Computed values

HfNa2F6 (space group P-31m) | AM05 | average high-frequency dielectric constant 2.061 | long-wavelength index of refraction (isotropic average) 1.436 | extraordinary minus ordinary refractive index 0.006
ordered Mg0.2Cd0.2Hg0.6O (space group P1) | PBEsol (remark: doubtful: two programs disagree under PBEsol) | hole effective mass mh* harmonically averaged over directions 2.091 m₀
CuLuSi (space group P63mc) | HSEsol | lowest zone-centre optic mode frequency (negative when imaginary) 108.0 cm^-1
ordered MgSe0.4Te0.6 (space group I-4m2), on the lattice of Mg5S2Te3 | HSE06 | calculated bandgap 3.35 eV
ZnAg2CdBa (space group F222) | r2SCAN+SOC | volume per atom 25.1 Å³ per atom
ordered AgIn0.5Ga0.5Te2 (space group I-4), at 2 GPa | HSE06 | lattice constant a 6.363 angstrom | c-axis length 12.32 angstrom | density ρ 6.064 g/cm³ | mean nearest-neighbor separation 2.670 angstrom | shortest Ga–neighbor distance in the first coordination shell 2.613 angstrom | distance from Ga to its farthest first-shell neighbor 2.613 angstrom
OsCs2O2F4 (space group C2/m) | HSE06 | calculated bandgap 3.24 eV
AgCa2Sr (space group P4mm) | PET-OMat-S (machine-learned potential) | volume per atom 36.4 Å³ per atom